Calculated properties

When Al3Ta (tantalum trialuminide) [I4/mmm, No. 139] (stoichiometric crystal, D022 structure) is calculated with PBEsol + transition-state theory with r²SCAN vibrations (remark: the same calculation in r2SCAN missed its lab check on diffusion in compounds; a lower path may exist), the Arrhenius activation energy at 300 °C of the net-transport (not tracer) diffusivity of Ta (in the basal plane) is 4.01 eV, the log10 of the net-transport (not tracer) diffusivity of Ta in cm²/s at 100 °C (in the basal plane) is -54.8, the log10 of the net-transport (not tracer) diffusivity of Ta in cm²/s at 300 °C (in the basal plane) is -35.9 and the log10 of the net-transport (not tracer) diffusivity of Ta in cm²/s at 400 °C (in the basal plane) is -30.7.
When an O atom (bonded to 2 In and 1 Zn; 2.48 Å from the defect) at interstitial H (charge -1; as H on metal; nearest metals In at 1.8 Å, Zn at 1.8 Å, In at 3.0 Å, Zn at 3.1 Å and Zn at 3.2 Å) in amorphous phase of In-Ga-Zn-O with 2:1:2 cation stoichiometry is calculated with r2SCAN meta-GGA (remark: such values missed their lab check; a learned potential made the glass; usually not the lowest form at this charge), the quadrupole coupling C_Q of ¹⁷O is 5.67 MHz and the field-gradient asymmetry η is 0.87.